Simulation summary

Within a collision-limit estimate on CCSD(T)//PBE0-D3(BJ), the gas-phase reaction AlMe2(NCO) → AlMe2 + NCO (remark: not checked against measurements) is found to have a log10 of an upper bound on the high-pressure rate constant in s⁻¹ (200 °C) of -40.1, a log10 of an upper bound on the high-pressure rate constant in s⁻¹ (300 °C) of -29.9 and a log10 of an upper bound on the high-pressure rate constant in s⁻¹ (400 °C) of -22.7.
Within a collision-limit estimate on ωB97M(2)//PBE0-D3(BJ), the gas-phase reaction Al(NMe2)3 → Al(NMe2)2 + NMe2 (remark: not checked against measurements) is found to have a log10 of an upper bound on the high-pressure rate constant in s⁻¹ (200 °C) of -22.5, a log10 of an upper bound on the high-pressure rate constant in s⁻¹ (300 °C) of -15.0 and a log10 of an upper bound on the high-pressure rate constant in s⁻¹ (400 °C) of -9.7.
Within a collision-limit estimate on ωB97M(2)//PBE0-D3(BJ), the gas-phase reaction WF6 → WF5 + F (remark: not checked against measurements) is found to have a log10 of an upper bound on the high-pressure rate constant in s⁻¹ (200 °C) of -34.9, a log10 of an upper bound on the high-pressure rate constant in s⁻¹ (300 °C) of -25.5 and a log10 of an upper bound on the high-pressure rate constant in s⁻¹ (400 °C) of -18.9.
the gas-phase reaction [InHCl2]2 → 2 InHCl2 was studied in a collision-limit estimate on CCSD(T)//PBE0-D3(BJ) (remark: not checked against measurements), where its log10 of an upper bound on the high-pressure rate constant in s⁻¹ (200 °C) equals 4.3, its log10 of an upper bound on the high-pressure rate constant in s⁻¹ (300 °C) equals 6.8 and its log10 of an upper bound on the high-pressure rate constant in s⁻¹ (400 °C) equals 8.5.
Within a collision-limit estimate on ωB97M(2)//PBE0-D3(BJ), the gas-phase reaction ZnHPh → ZnH + Ph (remark: not checked against measurements) is found to have a log10 of an upper bound on the high-pressure rate constant in s⁻¹ (200 °C) of -21.2, a log10 of an upper bound on the high-pressure rate constant in s⁻¹ (300 °C) of -14.4 and a log10 of an upper bound on the high-pressure rate constant in s⁻¹ (400 °C) of -9.6.
the gas-phase reaction AuCl(PMe3) → AuCl + PMe3 was studied in a collision-limit estimate on PBE0-D3(BJ) (remark: not checked against measurements), where its log10 of an upper bound on the high-pressure rate constant in s⁻¹ (200 °C) equals -15.0, its log10 of an upper bound on the high-pressure rate constant in s⁻¹ (300 °C) equals -9.3 and its log10 of an upper bound on the high-pressure rate constant in s⁻¹ (400 °C) equals -5.2.
the gas-phase reaction Ta(NEt)Et3 → Ta(NEt)Et2 + Et was studied in a collision-limit estimate on PBE0-D3(BJ) (remark: not checked against measurements), where its log10 of an upper bound on the high-pressure rate constant in s⁻¹ (200 °C) equals -13.9, its log10 of an upper bound on the high-pressure rate constant in s⁻¹ (300 °C) equals -8.0 and its log10 of an upper bound on the high-pressure rate constant in s⁻¹ (400 °C) equals -3.9.
the gas-phase reaction ZnMe(SiH3) → Zn(SiH3) + Me was studied in a collision-limit estimate on CCSD(T)//PBE0-D3(BJ) (remark: not checked against measurements), where its log10 of an upper bound on the high-pressure rate constant in s⁻¹ (200 °C) equals -16.5, its log10 of an upper bound on the high-pressure rate constant in s⁻¹ (300 °C) equals -10.5 and its log10 of an upper bound on the high-pressure rate constant in s⁻¹ (400 °C) equals -6.3.
the gas-phase reaction Co(CO)2(NO)(N2) → Co(CO)(NO)(N2) + CO was studied in a collision-limit estimate on ωB97M(2)//PBE0-D3(BJ) (remark: not checked against measurements; the functionals disagree widely; far from the other functionals), where its log10 of an upper bound on the high-pressure rate constant in s⁻¹ (200 °C) equals -4.9, its log10 of an upper bound on the high-pressure rate constant in s⁻¹ (300 °C) equals -0.9 and its log10 of an upper bound on the high-pressure rate constant in s⁻¹ (400 °C) equals 2.0.
Within a collision-limit estimate on ωB97M(2)//PBE0-D3(BJ), the gas-phase reaction Zn(acac)2(NH3) → Zn(acac)2 + NH3 (acac: acetylacetonato) (remark: not checked against measurements) is found to have a log10 of an upper bound on the high-pressure rate constant in s⁻¹ (200 °C) of 12.2 and a log10 of an upper bound on the high-pressure rate constant in s⁻¹ (300 °C) of 12.9.
Within a collision-limit estimate on ωB97M-V//PBE0-D3(BJ), the gas-phase reaction IrCp(CO)(NMe3) → IrCp(NMe3) + CO (remark: not checked against measurements; a species has a lower, rearranged form) is found to have a log10 of an upper bound on the high-pressure rate constant in s⁻¹ (200 °C) of -9.9, a log10 of an upper bound on the high-pressure rate constant in s⁻¹ (300 °C) of -4.9 and a log10 of an upper bound on the high-pressure rate constant in s⁻¹ (400 °C) of -1.4.
Within a collision-limit estimate on PBE0-D3(BJ), the gas-phase reaction La(NCO)3 → La(NCO)2 + NCO (remark: not checked against measurements) is found to have a log10 of an upper bound on the high-pressure rate constant in s⁻¹ (200 °C) of -36.8, a log10 of an upper bound on the high-pressure rate constant in s⁻¹ (300 °C) of -27.1 and a log10 of an upper bound on the high-pressure rate constant in s⁻¹ (400 °C) of -20.3.
the gas-phase reaction Re(CF3)(CO)5 → Re(CF3)(CO)4 + CO was studied in a collision-limit estimate on PBE0-D3(BJ) (remark: not checked against measurements), where its log10 of an upper bound on the high-pressure rate constant in s⁻¹ (200 °C) equals -2.1, its log10 of an upper bound on the high-pressure rate constant in s⁻¹ (300 °C) equals 1.3 and its log10 of an upper bound on the high-pressure rate constant in s⁻¹ (400 °C) equals 3.7.
the gas-phase reaction GaHCl2 → GaHCl + Cl was studied in a collision-limit estimate on CCSD(T)//PBE0-D3(BJ) (remark: not checked against measurements), where its log10 of an upper bound on the high-pressure rate constant in s⁻¹ (200 °C) equals -29.7, its log10 of an upper bound on the high-pressure rate constant in s⁻¹ (300 °C) equals -21.6 and its log10 of an upper bound on the high-pressure rate constant in s⁻¹ (400 °C) equals -15.9.
the gas-phase reaction Sn(NH2)2 → Sn(NH2) + NH2 was studied in a collision-limit estimate on r2SCAN-D4//PBE0-D3(BJ) (remark: not checked against measurements), where its log10 of an upper bound on the high-pressure rate constant in s⁻¹ (200 °C) equals -15.9, its log10 of an upper bound on the high-pressure rate constant in s⁻¹ (300 °C) equals -10.1 and its log10 of an upper bound on the high-pressure rate constant in s⁻¹ (400 °C) equals -6.1.
Within a collision-limit estimate on PBE0-D3(BJ), the gas-phase reaction MoF3 → MoF2 + F (remark: not checked against measurements) is found to have a log10 of an upper bound on the high-pressure rate constant in s⁻¹ (200 °C) of -39.9, a log10 of an upper bound on the high-pressure rate constant in s⁻¹ (300 °C) of -29.9 and a log10 of an upper bound on the high-pressure rate constant in s⁻¹ (400 °C) of -23.0.
Within a collision-limit estimate on PBE0-D3(BJ), the gas-phase reaction [ZrPh4]2 → 2 ZrPh4 (remark: not checked against measurements; at the collision or kT/h limit) is found to have a log10 of an upper bound on the high-pressure rate constant in s⁻¹ (200 °C) of 13.0 and a log10 of an upper bound on the high-pressure rate constant in s⁻¹ (300 °C) of 13.1.
Within a collision-limit estimate on r2SCAN-D4//PBE0-D3(BJ), the gas-phase reaction InMe3(PMe3) → InMe3 + PMe3 (remark: not checked against measurements) is found to have a log10 of an upper bound on the high-pressure rate constant in s⁻¹ (200 °C) of 10.1, a log10 of an upper bound on the high-pressure rate constant in s⁻¹ (300 °C) of 11.5 and a log10 of an upper bound on the high-pressure rate constant in s⁻¹ (400 °C) of 12.4.
the gas-phase reaction SnH3(SH) → SnH3 + SH was studied in a collision-limit estimate on ωB97M(2)//PBE0-D3(BJ) (remark: not checked against measurements), where its log10 of an upper bound on the high-pressure rate constant in s⁻¹ (200 °C) equals -17.1, its log10 of an upper bound on the high-pressure rate constant in s⁻¹ (300 °C) equals -11.2 and its log10 of an upper bound on the high-pressure rate constant in s⁻¹ (400 °C) equals -7.1.
the gas-phase reaction SiMe2(OMe)2 → SiMe2(OMe) + OMe was studied in a collision-limit estimate on r2SCAN-D4//PBE0-D3(BJ) (remark: not checked against measurements), where its log10 of an upper bound on the high-pressure rate constant in s⁻¹ (200 °C) equals -32.2, its log10 of an upper bound on the high-pressure rate constant in s⁻¹ (300 °C) equals -23.2 and its log10 of an upper bound on the high-pressure rate constant in s⁻¹ (400 °C) equals -16.8.
Within a collision-limit estimate on ωB97M(2)//PBE0-D3(BJ), the gas-phase reaction Pd(tfac)2 → Pd(tfac) + tfac (tfac: trifluoroacetylacetonato) (remark: not checked against measurements) is found to have a log10 of an upper bound on the high-pressure rate constant in s⁻¹ (200 °C) of -17.4, a log10 of an upper bound on the high-pressure rate constant in s⁻¹ (300 °C) of -10.4 and a log10 of an upper bound on the high-pressure rate constant in s⁻¹ (400 °C) of -5.6.
Within a collision-limit estimate on PBE0-D3(BJ), the gas-phase reaction HfCl3(NCO) → HfCl3 + NCO (remark: not checked against measurements) is found to have a log10 of an upper bound on the high-pressure rate constant in s⁻¹ (200 °C) of -38.2, a log10 of an upper bound on the high-pressure rate constant in s⁻¹ (300 °C) of -28.3 and a log10 of an upper bound on the high-pressure rate constant in s⁻¹ (400 °C) of -21.4.
the gas-phase reaction Hf(NHMe)(NMe2)3 → Hf(NMe2)3 + NHMe was studied in a collision-limit estimate on PBE0-D3(BJ) (remark: not checked against measurements), where its log10 of an upper bound on the high-pressure rate constant in s⁻¹ (200 °C) equals -24.9, its log10 of an upper bound on the high-pressure rate constant in s⁻¹ (300 °C) equals -17.3 and its log10 of an upper bound on the high-pressure rate constant in s⁻¹ (400 °C) equals -12.0.
the gas-phase reaction ScCl → Sc + Cl was studied in a collision-limit estimate on CCSD(T)//PBE0-D3(BJ) (remark: not checked against measurements; a ground state's spin is unsure; the program warned about an electronic state), where its log10 of an upper bound on the high-pressure rate constant in s⁻¹ (200 °C) equals -32.9, its log10 of an upper bound on the high-pressure rate constant in s⁻¹ (300 °C) equals -24.5 and its log10 of an upper bound on the high-pressure rate constant in s⁻¹ (400 °C) equals -18.5.
the gas-phase reaction SnMe3(NEtMe) → SnMe2(NEtMe) + Me was studied in a collision-limit estimate on ωB97M(2)//PBE0-D3(BJ) (remark: not checked against measurements), where its log10 of an upper bound on the high-pressure rate constant in s⁻¹ (200 °C) equals -12.8, its log10 of an upper bound on the high-pressure rate constant in s⁻¹ (300 °C) equals -7.3 and its log10 of an upper bound on the high-pressure rate constant in s⁻¹ (400 °C) equals -3.5.
Within a collision-limit estimate on PBE0-D3(BJ), the gas-phase reaction WCl5(NH2) → WCl4(NH2) + Cl (remark: not checked against measurements) is found to have a log10 of an upper bound on the high-pressure rate constant in s⁻¹ (200 °C) of -3.9, a log10 of an upper bound on the high-pressure rate constant in s⁻¹ (300 °C) of -0.2 and a log10 of an upper bound on the high-pressure rate constant in s⁻¹ (400 °C) of 2.3.
Within a collision-limit estimate on PBE0-D3(BJ), the gas-phase reaction Sn(SiCl3)Cl3 → SnCl3 + SiCl3 (remark: not checked against measurements) is found to have a log10 of an upper bound on the high-pressure rate constant in s⁻¹ (200 °C) of -7.2, a log10 of an upper bound on the high-pressure rate constant in s⁻¹ (300 °C) of -2.5 and a log10 of an upper bound on the high-pressure rate constant in s⁻¹ (400 °C) of 0.8.
Within a collision-limit estimate on PBE0-D3(BJ), the gas-phase reaction Si(NEt2)(OMe)3 → Si(NEt2)(OMe)2 + OMe (remark: not checked against measurements) is found to have a log10 of an upper bound on the high-pressure rate constant in s⁻¹ (200 °C) of -33.5, a log10 of an upper bound on the high-pressure rate constant in s⁻¹ (300 °C) of -24.2 and a log10 of an upper bound on the high-pressure rate constant in s⁻¹ (400 °C) of -17.7.
Within a collision-limit estimate on CCSD(T)//PBE0-D3(BJ), the gas-phase reaction AsCl2(NCO) → AsCl2 + NCO (remark: not checked against measurements) is found to have a log10 of an upper bound on the high-pressure rate constant in s⁻¹ (200 °C) of -16.1, a log10 of an upper bound on the high-pressure rate constant in s⁻¹ (300 °C) of -10.1 and a log10 of an upper bound on the high-pressure rate constant in s⁻¹ (400 °C) of -5.8.
the gas-phase reaction In(NMe2)3 → In(NMe2)2 + NMe2 was studied in a collision-limit estimate on CCSD(T)//PBE0-D3(BJ) (remark: not checked against measurements; the program warned about an electronic state), where its log10 of an upper bound on the high-pressure rate constant in s⁻¹ (200 °C) equals -5.9, its log10 of an upper bound on the high-pressure rate constant in s⁻¹ (300 °C) equals -1.3 and its log10 of an upper bound on the high-pressure rate constant in s⁻¹ (400 °C) equals 1.9.
the gas-phase reaction HfH(NMe2)3 → Hf(NMe2)3 + H was studied in a collision-limit estimate on PBE0-D3(BJ) (remark: not checked against measurements), where its log10 of an upper bound on the high-pressure rate constant in s⁻¹ (200 °C) equals -19.9, its log10 of an upper bound on the high-pressure rate constant in s⁻¹ (300 °C) equals -13.5 and its log10 of an upper bound on the high-pressure rate constant in s⁻¹ (400 °C) equals -9.0.
the gas-phase reaction InMe3(SMe2) → InMe3 + Me2S was studied in a collision-limit estimate on CCSD(T)//PBE0-D3(BJ) (remark: not checked against measurements), where its log10 of an upper bound on the high-pressure rate constant in s⁻¹ (200 °C) equals 11.5 and its log10 of an upper bound on the high-pressure rate constant in s⁻¹ (300 °C) equals 12.6.